DFT results

| Compound | Space group | Method | Enthalpy of formation [eV per atom] |
|---|---|---|---|
| tetragonal Rb4LiSc2CuP4 | No. 111 | r2SCAN+rVV10 | -0.86 |
| hexagonal Ni2SnSb | No. 187 | r2SCAN+rVV10 | -0.28 |